compound & space group & method & result \\
\hline
HfMo5 & Cmmm & GGA-PBEsol & density of states within about 0.2 eV of the Fermi level 0.464 states/eV per atom; shear modulus (Hill average) 105.5 GPa; Young's modulus (Hill average) 276.4 GPa; Poisson's ratio (Hill average) 0.310; longitudinal speed of sound in a polycrystal 5.798 km/s; transverse speed of sound in a polycrystal 3.043 km/s \\
CaCu6Si2 & P4/mmm & GGA-PBEsol & density of states within about 0.2 eV of the Fermi level 0.283 states/eV per atom \\